According to PBEsol, a (0001)-oriented film of Ta2Nb5 (parent-cubic {111} orientation, thickness of about 13 Å, with replacement of the outermost tantalum by vanadium) has a net magnetic moment of 0.02 μB per atom. According to MS0, the (110) surface of cubic HfFeIrGa in No. 216 (4.3 Å thick) has a net magnetic moment of 0.45 μB per atom. At the r²SCAN level, the (001) surface of scheelite-type EuMoO4 (8.6 Å thick) shows a net magnetic moment of 1.17 μB per atom. According to MS1, tetragonal Rh4Co5 in No. 139 has a net magnetic moment of 1.32 μB per atom. According to LDA, tetragonal V4Fe5Ga in No. 123 has a net magnetic moment of 0.22 μB per atom. According to HSE06, the (11-20) surface of rhombohedral CoRhF6 in No. 148 (9.9 Å thick) has a net magnetic moment of 0.50 μB per atom. According to PBEsol, the (10-10) surface of Rb2LiCrI6 in P-3m1 (6.8 Å film) has a net magnetic moment of 0.30 μB per atom. According to HSE06, BaSr2LaRuZnO8 in Amm2 has a net magnetic moment of 0.21 μB per atom. According to PBEsol, the (11-20) surface of rhombohedral Ru2Ir2Co in No. 160 (5.3 Å thick) has a net magnetic moment of 0.31 μB per atom. According to HISS, the (11-20) surface of Ru2Ni2Cu3 in R3m (3.9 Å film) (remark: doubtful) has a net magnetic moment of 0.72 μB per atom. At the HSE06 level, orthorhombic Ba2CrF6 in No. 64 shows a net magnetic moment of 0.44 μB per atom. According to rVV10, a two-dimensional crystal of tetragonal MnRuSe2 in No. 115 (3L) has a net magnetic moment of 0.52 μB per atom. According to r2SCAN+rVV10, orthorhombic W4Mn3Cr5Ge2Si2 in No. 42 has a net magnetic moment of 0.68 μB per atom. At the HSE06 level, Sr2NiF6 in P-3m1 shows a net magnetic moment of 0.22 μB per atom. According to r2SCAN+rVV10, BaOsCoO6 in P312 has a net magnetic moment of 0.11 μB per atom. According to PBEsol, triclinic CoNi2B in No. 1 has a net magnetic moment of 0.27 μB per atom. At the HSE06 level, the (110) surface of IrCo2Al in P4/mmm (5.5 Å film) shows a net magnetic moment of 1.15 μB per atom. According to PBEsol, the (001) surface of lacunar spinel V4GeSe8 in No. 216 (5.0 Å thick) has a net magnetic moment of 0.28 μB per atom. At the PBEsol level, a (11-20)-oriented film of PdTe (thickness ~10 Å, Fe replacing the outermost Pd atoms) shows a net magnetic moment of 0.35 μB per atom. According to HSE06, a (11-20)-oriented film of GdB2 (film thickness ~8 Å) has a net magnetic moment of 2.40 μB per atom. At the rVV10 level, PVS4 in C2/m shows a net magnetic moment of 0.03 μB per atom. At the PBEsol level, the (100) surface of tetragonal FeCoPt2 in No. 139 (3.8 Å thick) shows a net magnetic moment of 1.51 μB per atom. At the HSE06 level, monoclinic MnAsSe4 in No. 12 shows a net magnetic moment of 0.39 μB per atom. According to PBEsol, the (110) surface of tetragonal MnCo3Al4 in No. 123 (8.0 Å thick) has a net magnetic moment of 0.30 μB per atom. At the r²SCAN level, the (100) surface of USiS in P4/nmm (7.4 Å film) shows a net magnetic moment of 0.67 μB per atom. At the WC level, the (101) surface of tetragonal Fe4Zn3 in No. 139 (8.6 Å thick) shows a net magnetic moment of 1.35 μB per atom. According to HSE06, monoclinic Mo4Rh8CoNi3 in No. 8 has a net magnetic moment of 0.26 μB per atom. According to r²SCAN, the (100) surface of KMnTe2 in I-4m2 (8.5 Å film) has a net magnetic moment of 1.03 μB per atom. At the PBEsol level, the (100) surface of Ti2Au3 in P4/nmm (11.8 Å film) shows a net magnetic moment of 0.10 μB per atom. According to r²SCAN, monoclinic Sc3Co2RhPt6 in No. 12 has a net magnetic moment of 0.36 μB per atom. At the HSE06 level, tetragonal MnCo5Zn2 in No. 139 shows a net magnetic moment of 1.54 μB per atom. According to PBEsol, the (110) surface of tetragonal CoNi2Cu2Al5 in No. 99 (6.1 Å thick) has a net magnetic moment of 0.03 μB per atom.